DFT results

Within r²SCAN, ordered Ba0.5Sr0.5Be2P2 (Cmmm, #65) is found to have a V/N of 17 Å3/atom. MgAl2O4(112) surface (I-42m, #121) was studied in r²SCAN, where its surface energy σ equals 1.4 J/m^2. In the lab, MgAl2O4 (spinel, Fd-3m) shows a mean surface energy of 1.8 J/m² (surface enthalpy, derived indirectly, oxide melt solution calorimetry). ScGa (Cmcm) was studied in r²SCAN, where its mass density equals 4.78 g/cm3, its signed distance to the hull of all other phases (positive above) equals -35 meV per atom, its cohesive energy equals 4.12 eV atom⁻¹ and its DOS(EF) equals 0.65 per eV per atom. VCoRhSn (F-43m, #216) was studied in r²SCAN, where its mass density equals 9.47 g/cm3, its signed distance to the hull of all other phases (positive above) equals 59 meV per atom, its cohesive energy equals 4.79 eV atom⁻¹ and its DOS(EF) equals 0.55 per eV per atom. Within r²SCAN, the (211) surface of Mo2Si (I4/mcm) is found to have a surface energy σ of 2.5 J/m^2. InTiIrO5 (P-1) was studied in r2SCAN+U, where its V/N equals 12 Å3/atom. Within r2SCAN+rVV10, NaGaSn (F-43m, #216) is found to have a V/N of 25 Å3/atom. Within r2SCAN+U, CuMgNi2O4 (I4/mmm, #139) is found to have a calculated Eg of 0.3 eV. tetragonal Sr2FeOsO6 was studied in r2SCAN+U, where its bulk modulus K equals 176 GPa. Within r2SCAN+rVV10, In2BiSb (P2/m, #10) is found to have a mass density of 6.70 g/cm3, a cohesive energy of 2.71 eV atom⁻¹ and a DOS(EF) of 0.029 per eV per atom. Zr3Co3GaSi2(011) surface (Pnma, #62) was studied in r²SCAN, where its surface energy σ equals 2.2 J/m^2. Within HSE06, Li2CaMgAs2 (F-43m) is found to have a V/N of 22 Å3/atom. Within r2SCAN+U, Cu2SiO4 (I-42m) is found to have a mass density of 4.52 g/cm3 and a signed distance to the hull of all other phases (positive above) of 96 meV per atom. BaBiCuF7 (Pc, #7) was studied in r²SCAN, where its V/N equals 14 Å3/atom. Within r2SCAN+rVV10, In2SnTe (I-42d) is found to have a total magnetic moment per atom of 0.0 μB/atom. Ba4CuAlSb4 (I222, #23) was studied in r2SCAN+rVV10, where its mass density equals 5.29 g/cm3, its signed distance to the hull of all other phases (positive above) equals 28 meV per atom and its cohesive energy equals 3.80 eV atom⁻¹. MgCoC (P4/nmm, #129) was studied in r²SCAN, where its total magnetic moment per atom equals 0.0 μB/atom. Within r2SCAN+rVV10, Ca5MnBi2N2 (P4/mmm, #123) is found to have a bulk modulus K of 63 GPa. Within r2SCAN+rVV10, Cs3SbTe4 (I-43m) is found to have a calculated Eg of 1.0 eV. The (103) surface of ThCr2Si2 (I4/mmm) was studied in r²SCAN, where its surface energy σ equals 1.6 J/m^2. Ca2CrMn2P2O2 (I4/mmm) was studied in r²SCAN, where its E_form equals -1.7 eV atom⁻¹. BiVO3 (Cc, #9) was studied in r2SCAN+U, where its calculated Eg equals 1.3 eV. Within r2SCAN+rVV10, ZrSbAs (P4/mmm, #123) is found to have an E_form of -0.6 eV atom⁻¹. Within derived from G0W0@HSE06, HgCd4Te5 (R3m) is found to have a ΔEg (G₀W₀ − HSE06) of 0.27 eV.